Computed values

crystal; space group; functional; result
CaCrLaO6Ti; No. 7; r2SCAN+U shifted to the HSE06 gap; "static index of refraction (electronic only) 2.19; ε∞ 4.80; optical constant n at 589 nm 2.26; long-wavelength birefringence 0.009; Δn at 589 nm 0.009; reciprocal dispersive power 25"
Ca2AlVO6; P21/c; r2SCAN shifted to the HSE06 gap; "static index of refraction (electronic only) 2.33; ε∞ 5.45; optical constant n at 589 nm 2.52; long-wavelength birefringence 0.010; Δn at 589 nm 0.014; reciprocal dispersive power 8.4"
LiTaSeS; P63mc; r2SCAN shifted to the HSE06 gap; "static index of refraction (electronic only) 3.32; ε∞ 11.0; optical constant n at 589 nm 4.44; long-wavelength birefringence 0.689; Δn at 589 nm 1.785; E_onset (direct absorption, α = 1/μm) 1.99 eV"
FO4STl3; No. 215; r2SCAN shifted to the HSE06 gap; "static index of refraction (electronic only) 1.93; ε∞ 3.73; optical constant n at 589 nm 1.99; reciprocal dispersive power 22; E_onset (direct absorption, α = 1/μm) 4.27 eV; calculated offset of the absorption onset above the band gap 0.84 eV"